{"formula": "indium titanium tin oxide (In₃TiSn₂O₆)", "sg": "#15", "xc": "BEEF-vdW", "remark": "doubtful", "DOS spin polarization near E_F [%]": 3.13, "maximum spin magnetic moment on a single atom [μ_B]": 0.463}
{"formula": "intermetallic CeZnIn", "sg": "#194", "case": "(112̄0) biaxial strain, ε = +0.75%", "xc": "DFT (PBEsol)", "DOS spin polarization near E_F [%]": 57.27, "maximum spin magnetic moment on a single atom [μ_B]": 0.679, "E_strain [meV per atom]": 0.945, "average in-plane normal stress (+ tensile, − compressive) [GPa]": 0.829}
{"formula": "intermetallic CrMg₆", "sg": "#225", "xc": "DFT-LDA", "remark": "not the ground state; doubtful", "DOS spin polarization near E_F [%]": -38.15}
{"formula": "intermetallic MnCu₄Al₅", "sg": "#123", "case": "in the MnCu₄Zn₅ lattice", "xc": "rSCAN", "remark": "doubtful", "DOS spin polarization near E_F [%]": -8.22}